With SCAN+rVV10, we obtain for iron on the silicon site in alpha-cristobalite silica (with 12.5% iron) a total spin magnetic moment of the cell of 4 Bohr magnetons and a max. atomic spin moment m_s of 3.218 Bohr magnetons.
Calculations on the Fe2Co2Al (0001) surface [R-3m] (12.4 Å thick layer) with r2SCAN (remark: doubtful: it includes the strain energy of another functional's geometry) yield a γ_surf of 2.7 J m-2.
With r2SCAN, we obtain for BaSrSn2N4 [I-4] a shear modulus (VRH average) of 33.09 GPa, an aggregate Young's modulus Y (VRH) of 88.43 GPa, a second-order elastic constant C11 of 208.8 GPa, a second-order elastic constant C12 of 64.22 GPa, a second-order elastic constant C13 of 69.84 GPa and a second-order elastic constant C33 of 80.75 GPa.
With r2SCAN+D3(BJ), we obtain for a neutral gallium monovacancy in IrPdCuGa [F-43m] (relative to the pure elements, supercell of 32 atoms) a defect formation energy of 3.8 eV.